Calculations on SnMgO2 (space group P4mm) (pressurized to 6 GPa) with r2SCAN+D3(BJ) yield a directional harmonic mean hole mass ⟨1/m_h*⟩⁻¹ of 0.782 m₀.
With DFT (PBE), we obtain for TiSrO3 (space group Imma) (under biaxial strain of -0.8% in the (001) plane) (remark: doubtful) a directional harmonic mean hole mass ⟨1/m_h*⟩⁻¹ of 1.523 m₀.